First-principles data

Q: What does r2SCAN+rVV10 give for a free-standing (010) film of 6 cation layers cut from monoclinic (P21/c) Hf0.5Zr0.5O2 (Hf and Zr in alternate planes, with 2 HF taken up on each face per 27 Å² cell) (remark: not checked against measurements)?
A: The effective co-ordination number of cation layer 1, counting inwards from each face and averaging the two is 6.8, the effective co-ordination number of cation layer 2, counting inwards from each face and averaging the two is 6.8 and the effective co-ordination number of cation layer 3, counting inwards from each face and averaging the two is 6.7.

Q: What does r2SCAN+rVV10 give for a polar o-phase (Pca21) ZrO$_2$ (001) film with 6 layers of metal ions and vacuum on both sides (polar axis [001], 2 HCl added to each side of the 27 Å² surface cell, positive and negative refer to the as-cut polarization) (remark: not checked against measurements; the film left that phase as it relaxed, and what it became depends on the search)?
A: The CN_eff (cation layer 1 from the polarization's positive face) is 6.7, the CN_eff (cation layer 2 from the polarization's positive face) is 6.9, the CN_eff (cation layer 3 from the polarization's positive face) is 6.8, the CN_eff (cation layer 4 from the polarization's positive face) is 6.8, the CN_eff (cation layer 5 from the polarization's positive face) is 6.9 and the CN_eff (cation layer 6 from the polarization's positive face) is 6.7.